{"compound": "Mg₂Cu₃SbO₆", "space_group": "R3̄c", "system": "(101̄0) biaxial strain, ε∥ = -2.4%, ε⊥ = 0", "method": "r2SCAN", "nearest-neighbor distance averaged over all atoms [Å]": 1.857, "smallest first-neighbour distance of copper [Å]": 1.807, "longest Cu–neighbour distance in the first coordination sphere [Å]": 1.807}
{"compound": "Zr2I5Br", "space_group": "Amm2", "system": "on the lattice of Zr2I5Cl", "method": "r²SCAN+D3(BJ)", "nearest-neighbor distance averaged over all atoms [Å]": 2.832, "mean Br-site bond distance (CN = 2) [Å]": 2.693}